{"compound": "substrate-free ZrO2 film 8 cation layers thick, cut parallel to the (-101) plane of the monoclinic P21/c crystal", "system": "adsorbate density 4 H2O/35 Å² on each face", "method": "r2SCAN+rVV10", "remark": "not checked against measurements", "longitudinal surface stress along the 5.23 Å edge of the surface cell (negative if compressive) [N/m]": 0.62, "surface stress perpendicular to the 5.23 Å cell edge (tensile positive) [N/m]": -0.02}